Simulation summary

r²SCAN gives iron palladium (FePd) (I4₁/amd, #141) ((001) biaxial strain, ε = +1%) a lattice constant a of 3.797 Å, a lattice constant c of 7.687 Å, a density of 9.727 g/cm³, a mean distance to the nearest neighbour of 2.685 Å, a shortest distance from Fe to its first shell of neighbours of 2.685 Å and a longest distance from Fe to its first shell of neighbours of 2.701 Å.

r2SCAN+rVV10 predicts that SnZnSe2 (Pmmn) has a lattice constant a of 4.185 Å, a lattice constant b of 4.186 Å, a lattice constant c of 11.90 Å, a density of 5.447 g/cm³ and a mean distance to the nearest neighbour of 2.613 Å.